{"compound": "SiO2 with an amorphous structure", "system": "reaction Si-O + H2O → Si-OH + H-O of one molecule with one Si-O bond, attack on Si bonded to 4 O, cleaving one typical 1.62 Å bond to O that bridges 2 Si at 128°", "method": "r²SCAN on r²SCAN+rVV10 geometries", "remark": "barely checked against measurements; a learned potential made the glass; probably about 0.2 eV too low, to judge by coupled cluster on molecules", "TS energy (relative to the isolated molecule and bare glass) [eV]": 1.34, "reaction barrier measured from the molecule's most stable state beside the bond [eV]": 1.53}